compound	space group	theory	result
Cd2OS	I-42d	PBEsol	elastic constant C44 28.20 GPa; Poisson's ratio (Hill average) 0.405; longitudinal speed of sound in a polycrystal 4.257 km/s; transverse speed of sound in a polycrystal 1.702 km/s; elastic Debye temperature 211.2 K
In8NAs7	R3	PET-OMat-S (machine-learned potential)	elastic constant C44 24.06 GPa; highest zone-centre vibration of the computed cell 417.5 cm⁻¹; Poisson's ratio (Hill average) 0.292; Vickers hardness (empirical estimate) 3.636 GPa; longitudinal speed of sound in a polycrystal 3.692 km/s; transverse speed of sound in a polycrystal 2.000 km/s
CdZnSnPbAs4	I-4	PET-MAD-S 1.6 (machine-learned potential)	elastic constant C44 34.15 GPa; highest zone-centre vibration of the computed cell 220.8 cm⁻¹; energy of mixing from CdZnSn2As4 and CdZnPb2As4 in the I-4 structure 5.885 meV/atom; Poisson's ratio (Hill average) 0.299; longitudinal speed of sound in a polycrystal 3.801 km/s; transverse speed of sound in a polycrystal 2.035 km/s
TiTaIr2	P4/mmm	PET-OMat-S (machine-learned potential)	elastic constant C44 100.2 GPa; Poisson's ratio (Hill average) 0.328; longitudinal speed of sound in a polycrystal 4.731 km/s; transverse speed of sound in a polycrystal 2.392 km/s; elastic Debye temperature 319.8 K
TiZnGa	P63/mmc	PET-MAD-S 1.6 (machine-learned potential)	elastic constant C44 72.51 GPa; Poisson's ratio (Hill average) 0.239; longitudinal speed of sound in a polycrystal 5.280 km/s; transverse speed of sound in a polycrystal 3.093 km/s; elastic Debye temperature 412.4 K
AgSbF4	P4/mmm	r2SCAN	elastic constant C44 17.98 GPa; Poisson's ratio (Hill average) 0.358; longitudinal speed of sound in a polycrystal 4.600 km/s; transverse speed of sound in a polycrystal 2.161 km/s; elastic Debye temperature 297.1 K
Au2SiTe4	I-42m	PET-OMat-S (machine-learned potential)	elastic constant C44 7.78 GPa; Poisson's ratio (Hill average) 0.397; longitudinal speed of sound in a polycrystal 2.223 km/s; transverse speed of sound in a polycrystal 0.919 km/s; elastic Debye temperature 98.71 K
LaAgOSe	P4/nmm	MACE-MPA-0 (machine-learned potential)	elastic constant C44 25.48 GPa; Poisson's ratio (Hill average) 0.300; longitudinal speed of sound in a polycrystal 3.958 km/s; transverse speed of sound in a polycrystal 2.114 km/s; elastic Debye temperature 258.5 K